Computed values

## polar orthorhombic HfO2 (S.G. 29, Pca21), 3.12% O site vacancies, uncompensated, (001) film at 0% biaxial strain, Hf32O62 cell
r2SCAN+rVV10 results
mean Born effective charge of Hf: 5.13 e
mean Born effective charge of O: -2.65 e